DFT results

Calculations on cubic strontium pyroniobate (space group Fd3̄m, no. 227) with DFT-r2SCAN yield a calculated E_gap of 1.31 eV. When Sr2Nb2O7 (phase not stated) is measured, the band gap is 3.9 eV (indirect, with tail to 3.4 eV, photoelectrolysis quantum efficiency).